Simulation summary

## cubic Yb6Cu22Zn intermetallic (#225)
DFT (r2SCAN) results
magnetic moment per atom: 0.00 μ_B/atom

## Hf16Ni31AgAl16 (I-43m)
DFT (r2SCAN) results
magnetic moment per atom: 0.00 μ_B/atom